First-principles data

## tetragonal (P42/nmc) phase of ZrO₂ doped with Tm on 6.25% of cation sites, with 1.56% of the O sites vacant for charge compensation, zero external stress, random alloy modelled by one Zr₃₀Tm₂O₆₃ SQS
r2SCAN+rVV10 results
mean Bader charge of Tm: 2.23 e
mean Bader charge of Zr: 2.69 e
mean Bader charge of O: -1.35 e